an O vacancy in amorphous In-Sn-Zn oxide (In:Sn:Zn = 4:1:1), mean over 4 sites with 3 In + 1 Zn around the O site by HSE (remark: a learned potential made the glass; not checked against measurements) => lowest single-step vacancy migration energy, charge state +2 0.77 eV
a rearranged form of α-cristobalite SiO2(101) with NH2, after adsorbing 3.7 HCl per nm², 1.63 nm² cell by r²SCAN+rVV10 (remark: the surface is metastable, as it has a lower form) => average Bader atomic charge before the modification, for lifted surface N bonded to 2 of the added H -1.61 e, average Bader charge after modification on lifted surface N bonded to 2 added H -1.11 e